We ran r2SCAN+D3(BJ)-ATM on a neutral S vacancy (site 3 of 4) in Pt4S4Se3Te in Pm (24-atom cell) and found that its near-Fermi-level density of states (DOS, window half-width ≈ 0.4 eV) is 0.267 states/eV per atom.
When Lu substituting for Ba in Ba2IrO4 in I4/mmm (1 in 10) is calculated with HSE06, the near-Fermi-level density of states (DOS, window half-width ≈ 0.4 eV) is 0.305 states/eV per atom.
We ran r2SCAN+SOC on Pt₅TiP in P4/mmm, no. 123 and found that its near-Fermi-level density of states (DOS, window half-width ≈ 0.4 eV) is 0.588 states/eV per atom.
When In₄Se₃S₂ in C2/m, no. 12 is calculated with PBEsol, the near-Fermi-level density of states (DOS, window half-width ≈ 0.4 eV) is 0.244 states/eV per atom.